When the reaction CH3CH(CH3)NCHCNC(CH3)CH3* → CH3CH(CH2)NCHCNC(CH3)CH3* + H* on Co/Si-terminated CoSi2(110) is calculated with harmonic transition-state theory on r²SCAN+rVV10//rev-vdW-DF2 (remark: the same calculation in rev-vdW-DF2 missed its lab check on barriers), the log10 of the rate constant of the forward reaction in s⁻¹ at 200 °C is 4.6, the log10 of the rate constant of the forward reaction in s⁻¹ at 300 °C is 6.0, the log10 of the rate constant of the forward reaction in s⁻¹ at 400 °C is 6.9 and the common logarithm of the rate constant of the back reaction in s⁻¹ per site, at 300 °C and unit coverages is 4.6.

When the N-vacancy pair (N_O–V_Y) in bixbyite yttrium oxide (charge -1, spin 1/2, on the Y site with 6 O at a mean 2.28 Å, about C1 symmetry, nucleus: Y with 6 O at 2.22 to 2.37 Å, 3.31 Å from the atom with the most spin) is calculated with DD-PBE0 on HSE06 geometries (remark: this charge is never the stable one; the isotropic part lacks core polarization), the isotropic part of the ⁸⁹Y hyperfine tensor is -1.12 MHz and the ⁸⁹Y uniaxial hyperfine constant (A∥ − a_iso)/2 is -0.38 MHz.

When the band of the O-H stretch of hydrogen-bonded OH bonded to two Al and Ru (the lower in wavenumber of 2 such; one mode per cell) at the reacting site after the step O-H* + Ru(EtCp)2 → O-Ru(EtCp)* + EtCpH on (0001)-oriented α-Al2O3 with a hydroxylated surface (15.3 bridging OH sites/nm²) (simulation cell of 1.4 nm²) is calculated with DFT (PBEsol) (remark: not checked against measurements; the product may have lower forms), the IR band intensity per simulation cell (electric field along the surface normal) is 11 km/mol.

We ran RPBE//rev-vdW-DF2 on Ni(C2H4)Cl* → NiCl* + C2H4* on Al-terminated Ni2Al3(10-11) (remark: this method puts whole depositions too far uphill; a bond is so stretched that an adsorbate may be little more than its pieces) and found that its reaction energy for separately adsorbed reactants and products is -0.52 eV.